crystal; case; theory; remark; ΔE_B(Hf 4f) relative to HfF₄ vapor (solid referred to the Fermi level, vapor to the vacuum level) [eV]
TaN(001)/a-HfO₂/TaN(001) stack with 4.8 extra O atoms per nm²; "Hf atom (bonded to 5 O at 2.01 to 2.07 Å; bonded to the added O; 2.8 Å into the amorphous HfO2 from the electrode's outer plane) at O on N's site (0.9 Å outside the electrode's outer plane) in a stack"; r2SCAN ΔSCF; "atoms' shifts narrowly missed their lab check; one small model of the interface; the stack has a lower, rebuilt form; a final state screened by an electron from the metal, up to 1 eV under the poorly screened one; the oxide's binding energies are probably too high"; -8.41